Calculated properties

4H-SiC (space group P63mc), Ni on Si's site, 4H polytype, hexagonal (h) Si site, charge -1, 3 unpaired electrons, no free-carrier scattering, 1e20 defects/cm³, 300 K, relaxation-time approximation by r2SCAN + T-matrix and Boltzmann transport (remark: this method missed its lab check on dopants that give free carriers; the defect's scattering is probably a little low; leaves out scattering by the defect's spin or reorientation) -> phonon frequency (below which 50% of the heat is carried) 2.7 THz, phonon mean free path (below which 50% of the heat is carried) 1300 nm